First-principles data

At the r2SCAN ΔSCF on r2SCAN+rVV10 geometries level, an F atom (in F4Mo; bonded to Mo, and to Ti of the surface; one of 2 alike) of reacted MoF6 (split into F4Mo (on Si and Ti) and 2 × F (on Ti)) on clean C54 TiSi2(001) surface (coverage 0.64 per nm²) (remark: not checked against measurements; the thin slab distorts; the surface is metastable, as it has a lower form; other products may be lower) shows a ΔBE(F 1s) vs. F bonded to Mo in MoF6(g) (adsorbate-free surface work function Φ added) of -4.52 eV, an initial-state contribution to the F 1s core-level shift relative to F bonded to Mo in gas-phase MoF6, with the work function of the adsorbate-free surface added of -2.03 eV and a final-state contribution to the F 1s core-level shift relative to F bonded to Mo in gas-phase MoF6, with the work function of the adsorbate-free surface added of -2.49 eV. At the RPBE on rescaled r2SCAN geometries level, a freestanding 0.69-nm-thick (112)-oriented thin film of Al3Ti [I4/mmm, tetragonal] (D022 structure, 3 atomic layers) (remark: functionals differ widely on its moments) shows a maximum magnetic moment per atomic site of 0.51 μB, a min. on-site moment μ_min (negative if antiparallel to μ_max) of 0.00 μB and a sum of local magnetic moments per 12-atom cell of 1.34 μB. According to r2SCAN+rVV10, Lu-doped layered hexagonal GaN (16.7% of cation sites, layers held flat) (clamped to the wurtzite phase's (0001) plane at +2% biaxial strain, one quasi-random Ga40Lu8N48 cell) has a mean atomic charge of Ga from Bader analysis of 1.68 e, a mean atomic charge of Lu from Bader analysis of 1.96 e and a mean atomic charge of N from Bader analysis of -1.72 e. At the ωB97M-V//r2SCAN+rVV10 level, the reaction Mo(NtBu)2(NMe2)* + H2 → MoH(NtBu)2* + HNMe2 on AlN(0001), with NH2 on three in four of the top Al atoms and NH3 on the rest, carrying the product of N-H* + Mo(NtBu)2(NMe2)2 → N-Mo(NtBu)2(NMe2)* + HNMe2 (1.00 nm² cell) (remark: not checked against measurements; the adsorbed and transition states count from slightly different forms of the surface; the polar slab has an unscreened field; the precursor's own reaction is doubtful; the reference surface relaxed to a lower form) shows an E_TS − E_IS, with the adsorbed state as initial state (IS) of 1.90 eV. According to LAK on r2SCAN geometries, an In atom (neighbours O at 2.03, 2.15, 2.16, 2.16, 2.38 and 2.55 Å; nearest metal Zn at 3.00 Å; 2.77 Å from the defect) at interstitial H (charge +1; as a hydroxyl; nearest metals In at 2.6 Å, In at 2.6 Å, In at 2.8 Å, In at 2.9 Å and In at 3.1 Å) in amorphous In-Ga-Zn-O (In:Ga:Zn = 3:1:1) (remark: such values missed their lab check, which had only other elements; a learned potential made the glass) has a ¹¹⁵In quadrupolar coupling constant C_Q of -302 MHz and an EFG tensor asymmetry of 0.67. At the r2SCAN+rVV10 level, the ligand transfer F* + Si(CH3)4 → CH3* + SiF(CH3)3, which hands CH3 to a top Al atom (originally bonded to 4 F and 2 O) on non-crystalline AlOF (1.39 nm² cell) (remark: not checked against measurements; one site of one small amorphous model; the ligand ends on another atom; the starting site has a lower form) shows a reaction energy at infinite separation of both reactants and products of 0.63 eV and a desorption energy of the volatile product of 0.22 eV. At the PBEsol ΔSCF on r2SCAN+rVV10 geometries level, a surface Al atom (bonded to 3 O, and to N of the adsorbate; 0.3 Å above the adsorbate-free surface's top heavy atom) beside intact adsorbed NMe3 on bare (0001) surface of α-Al2O3 (coverage 0.73 per nm²) shows an Al 2p3/2 CLS relative to the substrate component of -0.45 eV. At the r²SCAN level, an extra Li atom in amorphous TaN (relaxed from the largest voids, mean over sites) (remark: this method missed its lab check; a learned potential made the glass; the glass settled further at some sites; single hops understate the barrier to diffusion) shows an E_m of the easiest single hop of 1.53 eV and a saddle-point energy of the lowest-barrier hop relative to bulk Li of 0.82 eV.